DFT results

- monoclinic Ni$_{3}$AuSn$_{2}$Sb (Cm): MACE-MPA-0 (machine-learned potential) isotropic shear modulus μ (Hill approximation) 36.05 GPa, E$_{VRH}$ 96.02 GPa, ν (Hill average) 0.332, v$_{L}$ (polycrystal) 3.828 km/s, transverse elastic wave velocity in the polycrystal 1.921 km/s, Debye temperature Θ$_{D}$ from the average sound velocity 245.8 K
- trigonal BaZn$_{2}$Bi$_{2}$ (P$\bar{3}$m1): DFT (PBEsol) (remark: without LO-TO splitting) highest phonon wavenumber at q = 0 (without LO–TO splitting) 143 cm⁻¹